DFT results

Compound  Symmetry  System  Theory  Remark  Result
BST50 (BaSrTi2O6)  Amm2  -  PBEsol  -  minimum optical phonon frequency ω_min at the Γ point (imaginary modes negative) -47.09 cm^-1
Ga3AlAs4  P-4m2  +2% biaxial strain in the (001) plane, other dimensions held  PBEsol  -  minimum optical phonon frequency ω_min at the Γ point (imaginary modes negative) 66.06 cm^-1
WMoTe4  -  sheet, +1.6% biaxial strain in its plane  LDA  -  minimum optical phonon frequency ω_min at the Γ point (imaginary modes negative) 72.14 cm^-1
AuInS2  P3m1  -  PET-MAD-S 1.6 (machine-learned potential)  -  minimum optical phonon frequency ω_min at the Γ point (imaginary modes negative) 24.93 cm^-1
In2Ga5As7  P1  -  PET-MAD-S 1.6 (machine-learned potential)  -  minimum optical phonon frequency ω_min at the Γ point (imaginary modes negative) 50.78 cm^-1
YInN2  R-3m  -  SevenNet-l3i5 (machine-learned potential)  -  minimum optical phonon frequency ω_min at the Γ point (imaginary modes negative) 114.0 cm^-1
GaBNAs  P-6m2  uniaxial ε_[11-20] = +2%, ε⊥ = 0  LDA  -  minimum optical phonon frequency ω_min at the Γ point (imaginary modes negative) 33.71 cm^-1
Mg3ZnO4  Pm-3m  under +1.5% shear between [001] and [110]  r2SCAN  -  minimum optical phonon frequency ω_min at the Γ point (imaginary modes negative) 190.2 cm^-1; relative permittivity εr (electronic contribution, averaged over directions) 3.435; directionally averaged long-wavelength refractive index 1.853
MnAuSb  F-43m  -  r2SCAN  not the ground state  minimum optical phonon frequency ω_min at the Γ point (imaginary modes negative) 125.3 cm^-1
zinc-blende InP  F-43m  -0.5% biaxial strain in the (001) plane  PBE  -  minimum optical phonon frequency ω_min at the Γ point (imaginary modes negative) 284.7 cm^-1
Cu3TaAs2I2  Cmm2  at 1.5 GPa  PBEsol  -  minimum optical phonon frequency ω_min at the Γ point (imaginary modes negative) 53.06 cm^-1
cubic BZO  -  -1.2% uniaxial deformation along [111]  PBEsol  -  minimum optical phonon frequency ω_min at the Γ point (imaginary modes negative) 100.1 cm^-1